Computed values

We ran rev-vdW-DF2 on solid GeBr4 (molecular crystal, space group Pa-3, 8 formula units per primitive cell) (remark: this method missed its lab check on differences between like compounds) and found that its ΔZPE of sublimation is -1.2 kJ/mol.

When a P substitutional on Si paired with a H interstitial defect in 4H-silicon carbide (P6_3mc) (at the h site of Si, total magnetic moment 1 μ_B for q = +1 and 0 μ_B for q = 0, metastable configuration for q = +1) is calculated with DD-r²SCAN (remark: one charge is never the lowest (negative U); such values missed their lab check), the Franck–Condon relaxation energy in charge state +1 after a vertical transition from charge state 0 is 0.78 eV, the electron–phonon coupling strength (Huang–Rhys factor) in charge state +1, from the geometry of charge state 0 is 12, the ħΩ (charge +1, +1/0 configuration coordinate) is 59 meV, the Franck–Condon relaxation energy in charge state 0 after a vertical transition from charge state +1 is 0.83 eV, the electron–phonon coupling strength (Huang–Rhys factor) in charge state 0, from the geometry of charge state +1 is 11 and the ħΩ (charge 0, +1/0 configuration coordinate) is 73 meV.

We ran r²SCAN+rVV10 on an isolated slab with 6 metal-atom layers built from bulk ferroelectric Pca21 Hf0.5Zr0.5O2 in the (001) orientation (1 × (H⁺ attached to the negative side, F⁻ to the positive side) per 26 Å² cell, Hf and Zr occupying alternate planes, polar along c) (remark: not checked against measurements) and found that its average bond length in cation layer 1 from the positive polar surface is 2.059 Å, its average bond length in cation layer 2 from the positive polar surface is 2.146 Å, its average bond length in cation layer 3 from the positive polar surface is 2.141 Å, its average bond length in cation layer 4 from the positive polar surface is 2.141 Å, its average bond length in cation layer 5 from the positive polar surface is 2.140 Å and its average bond length in cation layer 6 from the positive polar surface is 2.100 Å.

We ran HSE06 on the F_O defect in melt-quenched amorphous InGaZnO4 (quench rate: 270 K/ps) (EF = EC, relative to ½F2 and ½O2, O site with neighbors Ga (1.88 Å), Ga (1.91 Å), Zn (2.09 Å) and In (2.28 Å) in the pristine host) (remark: a learned potential made the glass; not checked against measurements; one site in one model; may include the glass's own relaxation) and found that its E^f (q = +1) is -0.58 eV.

We ran RPBE ΔSCF on r²SCAN+rVV10 geometries on an F atom (in HF, which has no bond to the surface; bonded to H) of reacted XeF2 (split into Xe (with no bond to the surface), F (on Ru) and HF (with H from the slab, with no bond to the surface)) on Ru(0001), with a full layer of H in fcc hollows (coverage 0.99 per nm²) (remark: its lab check passed, but had no case like this; other products may be lower) and found that its F 1s BE (vs. EF, one-point calibration to experiment) is 685.75 eV.

We ran PBE0-D3(BJ)//ωB97X-D3(BJ) on the gas-phase dissociative electron attachment e⁻ + ZnCl(NEt2) → ZnCl⁻ + NEt2 (remark: not checked against measurements) and found that its minimum energy thermochemically required for the reaction at 0 K is 0.76 eV.

When the surface reaction AlH(CH3)2Cl* + TiCl3* → Ti(CH3)Cl3* + AlH(CH3)Cl* on the Al-terminated γ-TiAl(110) surface is calculated with harmonic transition-state theory on rev-vdW-DF2 (remark: this method missed its lab check on barriers), the log10 of the reverse reaction rate per site in s⁻¹ at unit coverages and 300 °C is 3.8.

When gaseous SnF3Cl is calculated with PBE0-D3(BJ), the molecular dipole moment is 1.53 D, the E(HOMO) is -10.63 eV, the calculated H-L gap is 7.21 eV, the E_ZPE is 19.1 kJ/mol, the standard entropy S° at 298 K is 346 J/(mol K) and the harmonic wavenumber of the most intense infrared absorption is 674 cm⁻¹.

We ran r²SCAN with HSE06 band edges + a hydrogenic model with r²SCAN's band mass on a B substitutional on O in bixbyite indium oxide (Ia-3) (remark: the host's gap may be too narrow) and found that its (2+/+) charge transition level above the VBM is 2.50 eV, its (2+/+) charge transition level below the CBM is 0.10 eV, its (+/0) charge transition level above the VBM is 2.58 eV and its (+/0) charge transition level below the CBM is 0.03 eV.

We ran r²SCAN on r²SCAN+rVV10 geometries on intact adsorbed H2S on clean Ir(111) (θ = 0.98 nm⁻²) (remark: at best metastable, as a reacted form is lower) and found that its WF after adsorption is 4.78 eV.

When the initial uptake of tetrakis(dimethylamido)hafnium with no inhibitor on clean (001) surface of C54-phase TiSi2 compared with an amorphous HfO2 surface bearing 6.7 OH/nm² (at 10 Pa precursor) is calculated with transition-state theory on r²SCAN+rVV10 (no better than guessing on published processes) (remark: this method missed its lab check on sticking probabilities; first steps on ideal surfaces, not a film's selectivity; one patch of a glass that a learned potential made; the slab has a lower form; this approach missed its lab check on selectivity; uptake on TiSi2(001) may be too high), the log₁₀ of the uptake selectivity ratio, TiSi2(001) over HfO2, at 150 °C is 0.0, the log₁₀ of the uptake selectivity ratio, TiSi2(001) over HfO2, at 250 °C is 0.0 and the log₁₀ of the uptake selectivity ratio, TiSi2(001) over HfO2, at 350 °C is 0.0.

We ran HSE06 on r²SCAN geometries on an O atom (bonded to 4 In at 2.12 to 2.19 Å) in amorphous 5:1:3 indium-gallium-zinc oxide (undefected host, quenched structure no. 4) (remark: such values missed their lab check; a learned potential made the glass) and found that its ¹⁷O NMR quadrupolar coupling parameter C_Q is 2.69 MHz.

We ran PBEsol on rescaled r²SCAN geometries on a free-standing 0.44 nm thick (100) film of Ru2Si (Pnma) (10 atomic layers, both faces Ru-terminated and cut 0.18 Å above the next Si layer) (remark: functionals differ widely on its moments) and found that its electronic density of states at the Fermi energy, N(EF) is 1.27 states/(eV atom).

When RP Sr3Hf2O7 (sp. gr. Cmc21, zero external stress, indexed on the ideal Ruddlesden-Popper cell, b ≥ a) is calculated with LDA (remark: not checked against measurements), the mean Hf polar displacement ⟨ua⟩ is 0.015 Å, the mean polar displacement Δ_Hf along b is 0.015 Å, the mean polar displacement Δ_Hf along c is 0.000 Å and the polarization estimated from nominal ionic charges is 5.7 μC/cm².

When B2Mo3 (P4/mbm) (relaxed using the r2SCAN functional) is calculated with r²SCAN + spin-orbit coupling, the average Fermi velocity is 5.97 ×10⁵ m/s.

We ran rev-vdW-DF2 on r²SCAN+rVV10 geometries on the reaction Si-CH3 + NH3 → Si-NH2 + CH4 of one molecule with one Si-CH3 bond in organosilicate glass (SiCOH) with one methyl group to each Si (modelled as Si22C22O33H66) (at one 1.84 Å bond picked for a low transition state, with the attacked Si bonded to 3 O and 1 C, and the leaving C to 3 H and 1 Si at angles of 111°, 111° and 112° to the bond) (remark: the same calculation in r2SCAN+rVV10 missed its lab check on reaction energies; the glass is a bond-switching model) and found that its reaction energy (relative to the gas-phase molecule and pristine glass, by-product in the gas phase, negative if exothermic) is -0.71 eV.

We ran PBE0-D3(BJ)//ωB97X-D3(BJ) on the gas-phase reaction Hf(CH3O)3Cp + HOSiH2OSiH2OH → Hf(OSiH2OSiH2OH)(CH3O)3 + CpH (path: direct proton transfer from the second OH; second reactant: a molecular model of a pair of neighbouring silanols; surface modeled: silica) (remark: not checked against measurements) and found that its 298 K enthalpy of the transition structure for elementary step 1 of 2 on the singlet PES relative to infinitely separated reactants is -12.0 kJ/mol.

When the rupture of the Si–O linkage of Si(OH)F2-OH by HF acting together with H3O⁺ in water (3 extra explicit H2O, [preassociated etchant] = 1 M, associative alternative to the lowest-energy path found) is calculated with r²SCAN-D4/SMD//B3LYP-D4 (remark: this method missed its lab check), the activation free energy at 25 °C (largest rise from the reactants or any earlier minimum) is 45.4 kJ/mol.

When Ru at the fcc Cu Σ5 (310)[001] symmetric tilt GB (areal solute density 1/0.81 nm⁻²) is calculated with PBEsol (remark: only its sign in r2SCAN was checked against measurements), the solute-induced change in the work of separation per solute atom in the Rice-Wang model, solute staying where cleavage leaves it (negative = embrittling) is 1.03 eV.

When an Ag interstitial defect in hexagonal gallium nitride is calculated with DD-RSH-CAM, the minimum Ag–N interatomic distance in charge state +1 is 2.07 Å.

We ran HISS on an Os substitutional on Hf in monoclinic hafnium oxide (total spin moment of 0 μB in the -2 charge state and 1 μB in the -3 charge state) (remark: one charge is never the lowest (negative U)) and found that its mass-weighted displacement ΔQ between charge states -2 and -3 is 17.52 amu^½ Å and its maximum atomic displacement between charge states -2 and -3 is 1.21 Å.

When the etch step (*Si)SiF3 → *SiF + SiF2(g) (SiF2 leaving; once the site has reacted with 2 F2; Ge in place of one of the site's Si neighbours) on mono-F-terminated Si(100)-(2×1) (one F bonded to each dimer atom) (periodic surface cell, 1.18 nm² in area) is calculated with rev-vdW-DF2//r²SCAN+rVV10 (remark: r2SCAN+rVV10 missed its lab check on barriers), the activation energy barrier is 2.02 eV, the reverse activation energy from an intermediate is 0.07 eV and the effective barrier including desorption, defined as the largest rise from any state to a later state is 2.15 eV.

We ran rev-vdW-DF2 on Nb(cyclo[CCHCHCHCH])Cp adsorbed on Si-terminated NbSi2(10-12) and found that its q_Bader(ads) is -0.23 e, its ΔWF on adsorption, 2.05 nm² per adsorbate is -1.02 eV and its highest unscaled harmonic adsorbate frequency ω_max is 3155 cm⁻¹.

When a C atom (in C4H8O; bonded to H, O and C, and to C of the surface) of reacted butanal (turned into C5H11O (with CH3 from the slab, on Si)) on α-cristobalite SiO2(101) with OSiMe3 and OH coverages of 2.4 and 2.4 nm⁻² (θ = 0.61 nm⁻²) is calculated with HSE06 ΔSCF on r²SCAN+rVV10 geometries (remark: its lab check passed, but had no case like this; one of several forms of this termination; other products may be lower), the C 1s BE (vs. E_vac of the adsorbate-free surface, one-point calibration to experiment) is 291.14 eV.